First-principles data

We ran DFT-r2SCAN on Ir6LaGe3Si (space group P-6m2, no. 187) (remark: metallic, and in good metals electrons carry most of the heat) and found that its bulk over shear modulus is 2.18, its longitudinal sound speed is 5.03 km/s, its transverse sound speed is 2.68 km/s, its mean sound speed is 3.00 km/s, its Debye temperature is 356 K and its minimum lattice thermal conductivity is 0.92 W/(m K).